Calculated properties

PBE+D3(BJ) gives rhombohedral Al$_2$PBr in No. 160 (using the Ga$_2$PBr cell parameters) a lowest optical phonon frequency at Γ (imaginary shown as negative) of 49.02 cm^-1.

PET-OMat-S (machine-learned potential) gives orthorhombic ordered Ge$_{0.5}$Si$_{0.5}$O$_2$ in No. 65 (biaxially strained by -1.5% in the (001) plane) a lowest optical phonon frequency at Γ (imaginary shown as negative) of 170.2 cm^-1.

PET-OMAD-S+D3(BJ) (machine-learned potential) predicts that trigonal Ga$_2$AlAs$_3$ in No. 156 has a lowest optical phonon frequency at Γ (imaginary shown as negative) of 50.86 cm^-1.

GGA-PBE gives a sheet of ordered W$_{0.5}$Mo$_{0.5}$S$_2$ (strained -1% along both in-plane axes) a lowest optical phonon frequency at Γ (imaginary shown as negative) of 144.5 cm^-1.